First-principles data

Calculations on CoPd₂Te₂ (cobalt palladium telluride) (P321, no. 150) with DFT-r2SCAN yield an average volume per atom of 20.7 Å³/atom.
Calculations on NiHf2O6 (P42/mnm) with r²SCAN+U yield a volumetric mass density of 8.42 g/cm3.